- Ca2HfNb3Ir4 (C222, No. 21): GGA-PBEsol ΔEf -0.5 eV per atom
- Ba3SiO (Pm-3m, No. 221): GGA-PBEsol volume per atom 30 Å3/atom
- KNaPuCl6 (Cm, No. 8): HSE theoretical electronic band gap 3.2 eV
- SnIrF6 (R-3, No. 148), using the PbIrF6 cell parameters: GGA-PBEsol electronic density of states near the Fermi level (within about 0.2 eV) 0.866 states/eV per atom, spin polarization near EF -55.06 %, max. atomic spin moment ms 0.516 Bohr magnetons
- CdZn2BiSb (P-3m1, No. 164), under biaxial strain of -0.5% in the (0001) plane: GGA-PBEsol volume per atom 24 Å3/atom
- YSeO3F (P-1, No. 2): SevenNet-l3i5+D3(BJ) (machine-learned potential) volume per atom 17 Å3/atom
- Pt2Pd3Si4 (P3m1, No. 156): r²SCAN volume per atom 16 Å3/atom
- AsS (Fm-3m, No. 225): LDA (remark: doubtful: it includes the strain energy of another functional's geometry) E − E(C2/c) 203.0 meV/atom
- LaGaB2O6 (R-3, No. 148), using the YGaB2O6 cell parameters: r²SCAN incompressibility 217 GPa
- NbFeIrNi (Pmmm, No. 47), (001) biaxial strain, ε∥ = -4.5%, ε⊥ = 0: GGA-PBEsol mean nearest-neighbour distance 2.503 angstrom, shortest bond length from Ni to its first coordination sphere 2.503 angstrom, longest center-to-vertex distance in the Ni coordination polyhedron 2.594 angstrom
- HgHO (C2/m, No. 12): r²SCAN+D3(BJ) lowest optical phonon frequency at Γ (imaginary shown as negative) 25.19 1/cm
- CaIrO3 (P6322), at 4 GPa: r²SCAN relative volume change -3.294 %